DFT results

Task: estimate the DFT-r2SCAN result for Ba2BiAlO6 in Fm-3m.
Answer: highest O NQR frequency 2.22 MHz